Simulation summary

With DFT-r2SCAN, we obtain for EuNi12B6 (europium nickel boride) (space group No. 166) an ωp of 2.72 eV, a root-mean-square Fermi velocity of 2.41 ×10⁵ m/s, an interconnect figure of merit ρλ of 17.5 ×10⁻¹⁶ Ω m², a lowest plasma frequency ωp of 2.60 eV, a largest principal value of ωp of 2.93 eV and a ρ × λ (best axis) of 15.3 ×10⁻¹⁶ Ω m².
With DFT-r2SCAN, we obtain for the Zr-Ag-Au-Zn compound ZrAgAuZn (space group No. 216) an ωp of 4.35 eV, a root-mean-square Fermi velocity of 6.18 ×10⁵ m/s and an interconnect figure of merit ρλ of 16.5 ×10⁻¹⁶ Ω m².
Calculations on the Ca-Au-Bi compound CaAu3Bi (space group No. 63) with DFT-r2SCAN yield an ωp of 4.63 eV, a root-mean-square Fermi velocity of 6.55 ×10⁵ m/s, an interconnect figure of merit ρλ of 16.3 ×10⁻¹⁶ Ω m², a lowest plasma frequency ωp of 4.05 eV, a largest principal value of ωp of 5.30 eV and a ρ × λ (best axis) of 12.2 ×10⁻¹⁶ Ω m².
Calculations on C4O2Zr9 (space group No. 165) with DFT-r2SCAN yield an ωp of 2.19 eV, a root-mean-square Fermi velocity of 1.94 ×10⁵ m/s, an interconnect figure of merit ρλ of 22.5 ×10⁻¹⁶ Ω m², a lowest plasma frequency ωp of 2.17 eV, a largest principal value of ωp of 2.22 eV and a ρ × λ (best axis) of 21.8 ×10⁻¹⁶ Ω m².
Calculations on the Ca-Mg-Ni compound CaMg7Ni5 (space group No. 44) with DFT-r2SCAN yield an ωp of 3.89 eV, a root-mean-square Fermi velocity of 4.40 ×10⁵ m/s, an interconnect figure of merit ρλ of 15.3 ×10⁻¹⁶ Ω m², a lowest plasma frequency ωp of 3.12 eV, a largest principal value of ωp of 4.54 eV and a ρ × λ (best axis) of 11.9 ×10⁻¹⁶ Ω m².
Calculations on the Ni-Pt-Al compound NiPt3Al (space group No. 63) with DFT-r2SCAN yield an ωp of 4.86 eV, a root-mean-square Fermi velocity of 4.71 ×10⁵ m/s, an interconnect figure of merit ρλ of 12.2 ×10⁻¹⁶ Ω m², a lowest plasma frequency ωp of 3.97 eV, a largest principal value of ωp of 5.29 eV and a ρ × λ (best axis) of 9.87 ×10⁻¹⁶ Ω m².
With DFT-r2SCAN, we obtain for the Mn-Ru-Ir compound MnRu2Ir5 (space group No. 139) an ωp of 5.66 eV, a root-mean-square Fermi velocity of 4.72 ×10⁵ m/s, an interconnect figure of merit ρλ of 7.80 ×10⁻¹⁶ Ω m², a lowest plasma frequency ωp of 4.18 eV, a largest principal value of ωp of 6.27 eV and a ρ × λ (best axis) of 6.42 ×10⁻¹⁶ Ω m².
Calculations on La2NiZnC (lanthanum nickel zinc carbide) (space group No. 123) with DFT-r2SCAN yield an ωp of 4.29 eV, a root-mean-square Fermi velocity of 4.48 ×10⁵ m/s, an interconnect figure of merit ρλ of 12.6 ×10⁻¹⁶ Ω m², a lowest plasma frequency ωp of 3.77 eV, a largest principal value of ωp of 5.19 eV and a ρ × λ (best axis) of 8.25 ×10⁻¹⁶ Ω m².
Calculations on the Am-Au compound AmAu4 (space group No. 139) with DFT-r2SCAN yield an ωp of 3.90 eV, a root-mean-square Fermi velocity of 5.10 ×10⁵ m/s, an interconnect figure of merit ρλ of 17.5 ×10⁻¹⁶ Ω m², a lowest plasma frequency ωp of 3.63 eV, a largest principal value of ωp of 4.03 eV and a ρ × λ (best axis) of 16.4 ×10⁻¹⁶ Ω m².
Calculations on Ba2NiAu6Ge (space group R-3m) with DFT-r2SCAN yield an ωp of 3.96 eV, a root-mean-square Fermi velocity of 6.08 ×10⁵ m/s, an interconnect figure of merit ρλ of 20.3 ×10⁻¹⁶ Ω m², a lowest plasma frequency ωp of 3.57 eV, a largest principal value of ωp of 4.13 eV and a ρ × λ (best axis) of 19.0 ×10⁻¹⁶ Ω m².
Calculations on the Sr-Ag-Zn-In compound SrAgZn2In (space group No. 44) with DFT-r2SCAN yield an ωp of 5.83 eV, a root-mean-square Fermi velocity of 7.83 ×10⁵ m/s, an interconnect figure of merit ρλ of 12.1 ×10⁻¹⁶ Ω m², a lowest plasma frequency ωp of 5.26 eV, a largest principal value of ωp of 6.10 eV and a ρ × λ (best axis) of 10.5 ×10⁻¹⁶ Ω m².
With DFT-r2SCAN, we obtain for Mn2Al3Si2 (space group Cm) an ωp of 1.68 eV, a root-mean-square Fermi velocity of 2.32 ×10⁵ m/s, an interconnect figure of merit ρλ of 43.0 ×10⁻¹⁶ Ω m², a lowest plasma frequency ωp of 1.17 eV, a largest principal value of ωp of 2.21 eV and a ρ × λ (best axis) of 27.6 ×10⁻¹⁶ Ω m².
With DFT-r2SCAN, we obtain for the Sc-Ni compound Sc3Ni2 (space group No. 148) an ωp of 1.74 eV, a root-mean-square Fermi velocity of 1.28 ×10⁵ m/s, an interconnect figure of merit ρλ of 22.7 ×10⁻¹⁶ Ω m², a lowest plasma frequency ωp of 1.61 eV, a largest principal value of ωp of 1.98 eV and a ρ × λ (best axis) of 17.8 ×10⁻¹⁶ Ω m².
Calculations on La3Ag4Si4 (lanthanum silver silicide) (space group No. 71) with DFT-r2SCAN yield an ωp of 2.84 eV, a root-mean-square Fermi velocity of 3.95 ×10⁵ m/s, an interconnect figure of merit ρλ of 26.5 ×10⁻¹⁶ Ω m², a lowest plasma frequency ωp of 2.16 eV, a largest principal value of ωp of 3.15 eV and a ρ × λ (best axis) of 21.7 ×10⁻¹⁶ Ω m².
With DFT-r2SCAN, we obtain for the La-Rh-Pd-Ga compound LaRhPd2Ga4 (space group No. 166) an ωp of 4.37 eV, a root-mean-square Fermi velocity of 6.39 ×10⁵ m/s, an interconnect figure of merit ρλ of 16.9 ×10⁻¹⁶ Ω m², a lowest plasma frequency ωp of 2.66 eV, a largest principal value of ωp of 5.01 eV and a ρ × λ (best axis) of 13.2 ×10⁻¹⁶ Ω m².
Calculations on the Ti-Mo-Ni compound Ti2Mo2Ni (space group No. 139) with DFT-r2SCAN yield an ωp of 4.35 eV, a root-mean-square Fermi velocity of 4.61 ×10⁵ m/s, an interconnect figure of merit ρλ of 12.6 ×10⁻¹⁶ Ω m², a lowest plasma frequency ωp of 3.30 eV, a largest principal value of ωp of 4.79 eV and a ρ × λ (best axis) of 10.1 ×10⁻¹⁶ Ω m².
Calculations on Pt2GaSn (space group P-6m2) with DFT-r2SCAN yield an ωp of 7.59 eV, a root-mean-square Fermi velocity of 11.1 ×10⁵ m/s, an interconnect figure of merit ρλ of 9.71 ×10⁻¹⁶ Ω m², a lowest plasma frequency ωp of 5.77 eV, a largest principal value of ωp of 8.35 eV and a ρ × λ (best axis) of 8.12 ×10⁻¹⁶ Ω m².
With DFT-r2SCAN, we obtain for Sc2Rh5AgB2 (scandium rhodium silver boride) (space group No. 127) an ωp of 3.55 eV, a root-mean-square Fermi velocity of 3.72 ×10⁵ m/s, an interconnect figure of merit ρλ of 15.4 ×10⁻¹⁶ Ω m², a lowest plasma frequency ωp of 2.31 eV, a largest principal value of ωp of 5.22 eV and a ρ × λ (best axis) of 6.91 ×10⁻¹⁶ Ω m².
With DFT-r2SCAN, we obtain for the Cu-Au-Ga compound Cu2AuGa (space group No. 123) an ωp of 8.57 eV, a root-mean-square Fermi velocity of 11.7 ×10⁵ m/s, an interconnect figure of merit ρλ of 7.95 ×10⁻¹⁶ Ω m², a lowest plasma frequency ωp of 8.07 eV, a largest principal value of ωp of 8.80 eV and a ρ × λ (best axis) of 7.67 ×10⁻¹⁶ Ω m².
Calculations on the Sr-Pd-Pt compound Sr6PdPt (space group No. 38) with r2SCAN+rVV10 yield an ωp of 1.90 eV, a root-mean-square Fermi velocity of 3.56 ×10⁵ m/s, an interconnect figure of merit ρλ of 52.3 ×10⁻¹⁶ Ω m², a lowest plasma frequency ωp of 1.45 eV, a largest principal value of ωp of 2.12 eV and a ρ × λ (best axis) of 43.5 ×10⁻¹⁶ Ω m².
Calculations on SrLa3Cu2O8 (strontium lanthanum copper oxide) (space group No. 38) with DFT-r2SCAN yield an ωp of 0.78 eV, a root-mean-square Fermi velocity of 2.49 ×10⁵ m/s, an interconnect figure of merit ρλ of 275 ×10⁻¹⁶ Ω m², a lowest plasma frequency ωp of 0.27 eV, a largest principal value of ωp of 0.99 eV and a ρ × λ (best axis) of 190 ×10⁻¹⁶ Ω m².
With DFT-r2SCAN, we obtain for BaPd4As2 (barium palladium arsenide) (space group No. 65) an ωp of 4.15 eV, a root-mean-square Fermi velocity of 4.93 ×10⁵ m/s, an interconnect figure of merit ρλ of 14.8 ×10⁻¹⁶ Ω m², a lowest plasma frequency ωp of 3.33 eV, a largest principal value of ωp of 4.80 eV and a ρ × λ (best axis) of 12.0 ×10⁻¹⁶ Ω m².
Calculations on In5Ga4 (space group C2/m) with DFT-r2SCAN yield an ωp of 7.06 eV, a root-mean-square Fermi velocity of 10.9 ×10⁵ m/s, an interconnect figure of merit ρλ of 11.2 ×10⁻¹⁶ Ω m², a lowest plasma frequency ωp of 5.99 eV, a largest principal value of ωp of 7.78 eV and a ρ × λ (best axis) of 9.39 ×10⁻¹⁶ Ω m².
With DFT-r2SCAN, we obtain for the Mo-Rh-Pd compound MoRhPd2 (space group No. 99) an ωp of 6.56 eV, a root-mean-square Fermi velocity of 5.48 ×10⁵ m/s, an interconnect figure of merit ρλ of 6.56 ×10⁻¹⁶ Ω m², a lowest plasma frequency ωp of 4.60 eV, a largest principal value of ωp of 7.35 eV and a ρ × λ (best axis) of 5.27 ×10⁻¹⁶ Ω m².